Simulation summary

compound & space group & system & method & remark & effective mass of electrons [mₑ] \\
\hline
LiNbRhGa & F-43m & - & MS0 & - & 0.30 \\
GeSe$_{2}$ (germanium(IV) selenide) & P3$_{1}$21 & - & WC & - & 0.46 \\
HfZrSeO$_{5}$ & Pm & -1.5% [010] uniaxial strain, lateral dimensions fixed & MVS & doubtful & 0.71 \\
C$_{13}$H$_{11}$Br$_{2}$N$_{2}$Sb & Cm & +1.6% biaxial strain in (001), no Poisson relaxation & DFT-HSE06 & - & 3.32 \\
TiRuO$_{3}$ & R3c & - & PBEsol+U & - & 1.67 \\
C$_{18}$H$_{14}$N$_{2}$S$_{4}$ & P2$_{1}$/c & ε$_{biax}$ = +0.5% in the (100) plane & vdW-DF-C09 & doubtful & 3.52 \\
cubic SrSnO3 & Pm-3m & +1.5% biaxial strain in the (111) plane & DFT-PBEsol & - & 0.19 \\
ordered MgGeS$_{1.5}$Se$_{0.5}$ & R-3m & - & DFT-r2SCAN & - & 0.29 \\